Computed values

Pbcn-phase HfO2 with Sc and Nb substituting 3.12% and 3.12% of the cations, respectively, σ = 0, single SQS configuration, Hf30ScNbO64 / r²SCAN+rVV10 / mean atomic charge of Sc from Bader analysis 2.15 e / mean atomic charge of Hf from Bader analysis 2.74 e / mean atomic charge of Nb from Bader analysis 2.91 e / mean atomic charge of O from Bader analysis -1.36 e
the gas-phase ion-pair formation e⁻ + SnH(OMe)3 → SnH(OMe)2⁻ + OCH3⁺ (rearranged) + e⁻ / B2GP-PLYP-D3(BJ)//ωB97X-D3(BJ) (remark: not checked against measurements) / thermochemical onset at 0 K 7.91 eV
Si(111)(2×2) + 5.2 H/nm², adsorbed on the bare adatom–rest-atom surface, A = 1.53 nm² per surface cell / r²SCAN+rVV10 (remark: a rebuilt layer, which a real surface needn't reach; this method missed its lab check on level shifts) / energy of the slab's highest occupied electronic state, with the vacuum level at zero -5.01 eV / conduction band edge position of the slab vs. vacuum -3.90 eV
low-density a-InGaZnO4 model with ρ = 4.75 g·cm⁻³, Ga atom (bonded to 4 O; 3.81 Å from the defect) at interstitial H (charge -1; as a hydroxyl; nearest metals Zn at 2.5 Å, In at 2.9 Å, Ga at 3.3 Å, Ga at 3.4 Å and Zn at 3.6 Å) / HSE06 on r²SCAN geometries (remark: such values missed their lab check; a learned potential made the glass; it may ionize in a larger cell; metals trap two of the electrons, and in HSE06 such forms are almost never as stable as charge +1) / C_Q(⁷¹Ga) -5.4 MHz
Ag (metallic silver) in Fm-3m, #225, pair of substitutional Ga and In atoms on the Ag sublattice, supercell of 108 sites, pair distance 5.04 Å, ideal sites 5.03 Å apart, 2 shared host neighbours / PBEsol on rescaled r²SCAN geometries (remark: the same calculation in r2SCAN missed its lab check on indium's pairs in Cu and Ag) / pair binding energy (positive when binding is favorable) -0.019 eV
CH3CH2CH2CH2 adsorbed on Ru/Si-terminated CsCl-type RuSi(110) / r²SCAN+rVV10//rev-vdW-DF2 (remark: the same calculation in rev-vdW-DF2 missed its lab check) / formation energy w.r.t. CH4(g) + H2(g) 2.50 eV
Au in Fm-3m, Pd on Au's site at the intrinsic stacking fault on (111), relative to its site in the bulk / PBEsol on rescaled r²SCAN geometries (VASP) (remark: not checked against measurements) / E_seg (hexagonal stacking, 1.2 Å from the fault midplane) 0.066 eV / segregation energy in a cubic-stacked layer 3.6 Å from the fault centre 0.031 eV / segregation energy in a cubic-stacked layer 6.0 Å from the fault centre 0.009 eV
Ga in place of one W atom 4.6 Å below the W(100) surface / BEEF-vdW on rescaled rev-vdW-DF2 geometries (remark: the same calculation in rev-vdW-DF2 missed its lab check on pure metals) / E_form(Ga_W) with respect to GaH3(g) − 3/2 H2(g) and solid W -0.21 eV
gaseous Rh(acac)(chd), name: (acetylacetonato)(1,3-cyclohexadiene)rhodium / binary-encounter-Bethe (BEB) theory on Hartree-Fock orbitals with an ωB97M-V threshold (remark: not checked against measurements; Hartree-Fock's electronic state may differ from DFT's) / Maxwellian EII rate coefficient at kT_e = 2 eV 1.2e-15 m³/s / Maxwellian EII rate coefficient at kT_e = 3 eV 7.8e-15 m³/s / Maxwellian EII rate coefficient at kT_e = 5 eV 4.5e-14 m³/s / Maxwellian EII rate coefficient at kT_e = 10 eV 2.2e-13 m³/s
scission of surface-bound CCCHCCC into surface-bound CHCCC and C2 on Mo(321) / non-spin-polarized r²SCAN+rVV10//rev-vdW-DF2 (remark: the same calculation in rev-vdW-DF2 missed its lab check; these minima needn't be the lowest) / E_a,fwd (from the adjacent pre-TS minimum) 0.409 eV / reverse activation energy relative to the adjacent product-side local minimum 1.006 eV
monoclinic zirconium(IV) oxide, hydrogen interstitial next to the fluorine interstitial (H_i–F_i), in the q = 0 charge state / r²SCAN / q_Bader(O) for one atom 4.0 Å from the defect center -1.28 e / q_Bader(O) for one atom 4.3 Å from the defect center -1.35 e / q_Bader(O) for one atom 5.5 Å from the defect center -1.28 e
NiSi2 (nickel disilicide) in Fm-3m, #225, randomly located hydrogen interstitial defects (H_i), 12.1 for every 100 atomic sites of the perfect crystal / PBEsol (remark: many defects may have changed form on relaxing; not fully relaxed) / density 4.75 g/cm³ / volume change relative to the perfect crystal with the same number of lattice sites (uncertainty at least 0.5 percentage points) 2.7 %
hydroxylated monoclinic HfO2(-111) surface (2.3 terminal OH/nm², 2.3 bridging OH/nm²), surface O atom (bonded to 2 Hf, and to Hf of the adsorbate; 0.6 Å below the adsorbate-free surface's top heavy atom) beside the adsorbed product of the step O-H* + O-Hf(MeCp)2(OMe)* → (O)2Hf(MeCp)2* + MeOH (earlier: Hf(MeCp)2Me(OMe) binds at O-H and loses Me as CH4), adsorbed at a surface density of 0.76 × 10¹⁴ per cm² / HSE06 ΔSCF on r²SCAN+rVV10 geometries (remark: its lab check passed, but had no case like this; the product may have lower forms) / oxygen 1s ionisation energy referred to the adsorbate-free surface's vacuum level after calibration against a single measured line 535.19 eV / ΔBE(O 1s) vs. the substrate peak 0.00 eV
Sr5Al9 in R-3m, r2SCAN structure / HSE06 + Boltzmann transport with a constant mean free path (remark: the same calculation in r2SCAN missed its lab check; so anisotropic that a polycrystal's value can lie far from the mean) / ordinary R_H (B ∥ a, B → 0, 295 K) 7.22 ×10⁻¹⁰ m³/C / low-field ordinary Hall coefficient R_H at 295 K for B ∥ c 4.04 ×10⁻¹⁰ m³/C / direction-averaged initial slope dρ_H/dB of the ordinary Hall resistivity at 295 K (negative if electron-like) 6.16 ×10⁻¹⁰ m³/C
one Zr atom on free-standing graphene with a divacancy / r²SCAN+rVV10 (remark: this method missed its lab check) / adsorption energy at the most stable site, relative to the isolated atom (positive = bound) 8.13 eV / energy of the transition state for crossing the sheet, with the free atom as zero -5.77 eV / energy at the most stable site relative to bulk Zr -2.17 eV / ΔE_TS for passing through the sheet (ref. bulk Zr) 0.19 eV / energy relative to an adatom on the pristine sheet at its deepest site -6.27 eV / energy relative to an adatom on the pristine sheet at the transition state for passing through -3.90 eV
LiNbO3-type lithium metatantalate, magnesium interstitial (Mg_i) / DD-RSH-CAM (remark: a lower state may be missing; the guest may have taken a host atom's site; this method missed its lab check on levels) / luminescence band width at room temperature for capture of a hole by the defect with charge +1 0.71 eV
W2NiB2 in Immm, #71, r2SCAN-relaxed structure, a < b < c / r²SCAN + Boltzmann transport with a constant mean free path (remark: not checked against measurements) / three-axis average of the transverse orbital MR at a field-mean free path product of 100 T nm 3.3 % / three-axis average of the transverse orbital MR at a field-mean free path product of 1000 T nm 79 % / longitudinal orbital MR ratio [ρ(B) − ρ(0)]/ρ(0) at Bℓ = 100 T nm, three-axis mean 1.5 % / longitudinal orbital MR ratio [ρ(B) − ρ(0)]/ρ(0) at Bℓ = 1000 T nm, three-axis mean 28 %
non-crystalline Si3N4 with 4.3 surface NH2 and 4.3 surface NH per square nanometer, reaction Mo(CO)6 → MoC6O6(NH2)* (in which the surface's Si-N bond parts, with what it took from the surface in brackets) at a full inhibitor layer of butanal (bound by butanal → C4H8O*; 0.9 per nm²), slab cell with a surface area of 1.16 nm² / ωB97M-V//r²SCAN+rVV10 (remark: not checked against measurements; from a constrained structure, not a true saddle; its edge-sharing tetrahedra may be unusually reactive; one patch of a glass that a learned potential made; the slab has a lower form) / transition-state energy referenced to the reactants at infinite separation 1.21 eV / activation barrier from the adsorbed state 1.87 eV / ΔE_TS, inhibited minus uninhibited surface, each at its best site 0.04 eV
RhSn in P213, r2SCAN structure / r²SCAN + SOC / ρ₀λ product (constant mean free path approximation) 48.7 ×10⁻¹⁶ Ω m²
gas-phase ion-pair formation e⁻ + AlH2(NEtMe) → AlH(NEtMe)⁺ + H⁻ + e⁻ / B2GP-PLYP-D3(BJ)//ωB97X-D3(BJ) (remark: not checked against measurements) / thermochemical onset at 0 K 9.29 eV
CuCl2(001) slab, reaction Cu* + 2 Cl* + 2 H2(g) → Cu vacancy + CuH2(g) + 2 HCl(g) at a top Cu atom (originally bonded to 4 Cl), A = 1.67 nm² per surface cell / rev-vdW-DF2//r²SCAN+rVV10 (remark: r2SCAN+rVV10 missed its lab check on which materials etch; a lower magnetic state may exist; its electronic state is in doubt) / ΔE_rxn per atom removed (overall reaction) 5.16 eV
wurtzite gallium mononitride, copper substitutional on gallium (Cu_Ga) / HSE06 (remark: this method missed its lab check) / most positive stable charge 1 e / lower limit of the stable charge states -2 e
bare, unpassivated NiSi(010) (space group No. 62, Pnma setting, b shortest), surface Ni atom (bonded to 4 Si, and to N of the adsorbate; 0.1 Å above the adsorbate-free surface's top heavy atom) beside intact adsorbed N2O, adsorbed at a surface density of 0.89 × 10¹⁴ per cm² / RPBE ΔSCF on r²SCAN+rVV10 geometries (remark: its lab check passed, but had no case like this; the thin slab distorts; the surface is metastable, as it has a lower form; at best metastable, as a reacted form is lower; a bond of the surface opens) / ΔBE(Ni 2p3/2) vs. the substrate peak -0.75 eV
uncovered (111) face of copper, O atom (bonded to H and C; donating an H bond to O) of intact adsorbed acetylacetone (enol), adsorbed at a surface density of 1.14 × 10¹⁴ per cm² / RPBE ΔSCF on r²SCAN+rVV10 geometries (remark: its lab check passed, but had no case like this) / E_B(O 1s) (E_F = 0, calibrated to one experimental line) 532.85 eV